Computed values

Calculations on the gas-phase ligand exchange Ni(dmap)2 + Si2H6 → NiH(dmap) + CH3N(CH3)CH2CH(CH3)OSiH2SiH3 (dmap: 1-dimethylamino-2-propoxide) with PW6B95-D3(BJ)//ωB97X-D3(BJ) (remark: not checked against measurements) yield a transition-state enthalpy at 298 K (relative to the separated reactants, triplet path, step 1 of 2) of 3.7 kJ/mol.
Calculations on the reaction SiHBr* → SiBr* + H* on Mo/Si-terminated tetragonal MoSi2(110) with harmonic transition-state theory on rev-vdW-DF2 (remark: this method missed its lab check on barriers; only an estimate, as no saddle converged) yield a log10 of the forward rate constant in s⁻¹ (200 °C) of 9.5, a log10 of the forward rate constant in s⁻¹ (300 °C) of 10.1, a log10 of the forward rate constant in s⁻¹ (400 °C) of 10.5 and a log10 of the backward rate constant in s⁻¹ (300 °C, per site at unit coverages) of 8.8.
With r²SCAN ΔSCF, we obtain for the (F_N–Sc_Ga) defect complex in gallium(III) nitride (GaN) (charge 0, atom: Sc with 3 N at 2.04 to 2.09 Å and 1 F at 2.05 Å, part of the defect) (remark: such values missed their lab check, which had only other elements) a core-level Sc 2p binding-energy shift (relative to Sc on Ga's site at charge 0) of 0.12 eV, an initial-state part of the Sc 2p shift (relative to Sc on Ga's site at charge 0) of 0.55 eV and a final-state (screening) part of the Sc 2p shift (relative to Sc on Ga's site at charge 0) of -0.43 eV.
Calculations on a short-circuited Rh(111)/Hf0.5Zr0.5O2(111)/Rh(111) capacitor with the film in the ferroelectric Pca2_1 phase (6 cation planes thick, ordered alloy, fcc Rh strained to fit the film, abrupt single-domain model, polarization counted from cubic fluorite, with 1/2 O removed and 1/2 F added for each outermost cation at its top interface, at the top electrode) with LDA on r²SCAN+rVV10 geometries (remark: the same calculation in r2SCAN+rVV10 missed its lab check; includes any change in the interface's bonding) yield a change in the electron barrier on polarization switching (pointing away from the electrode minus toward it) of -0.21 eV.
Calculations on the point defect Ru_Ge in rutile germania [P4_2/mnm, no. 136] (total spin moment of 2 μB in the 0 charge state and 1 μB in the -1 charge state) with DFT-r2SCAN yield a mass-weighted displacement ΔQ between the charge states (0/-1) of 0.77 amu^½ Å and a largest displacement of an atom between the charge states (0/-1) of 0.04 Å.
Calculations on the (Sc_Al–N_i) defect complex in aluminum nitride (AlN) (Cs-symmetric defect, net charge -3) with RPBE at r²SCAN's lattice yield a mean distance from N to 3 Al neighbours (for the defect's N, 72-site cell, one k-point) of 1.953 Å.
Calculations on the point defect C_O in zinc(II) oxide (ZnO) (N↑ − N↓ equivalent to 0 μB at q = +6 and 1 μB at q = +5, higher-lying local minimum at q = +6) with DFT-r2SCAN (remark: one charge is never the lowest (negative U); an unsure charge correction; one vibration describes it poorly; one charge would lose its carrier to a band; from an extrapolated curve; such values missed their lab check) yield a Huang Rhys factor (charge +5, from the geometry of charge +6) of 61.
Calculations on a free-standing ZrO2 slab (parent phase: tetragonal P42/nmc, orientation: (001), cation layers: 6) (top and bottom surfaces each with 1 NH3 added per 26 Å², Miller indices of the 3.6 × 3.6 × 5.2 Å cell) with LDA on r²SCAN+rVV10 geometries (remark: not checked against measurements; the film left that phase as it relaxed, and what it became depends on the search) yield an excess energy per surface area (mean of both faces, relative to the crystal and free NH3 at 0 K) of 0.586 J/m².